Calculated properties

hybrid DFT (HSE06) predicts that Au3Al in Fmmm has a D(E) averaged from about 0.4 eV below to about 0.4 eV above EF of 0.238 states/eV per atom.
DFT (r2SCAN) gives the (10-10) surface of MnCuGa in P-62m (slab thickness = 14.1 Å) a net magnetization of 1.28 μ_B/atom.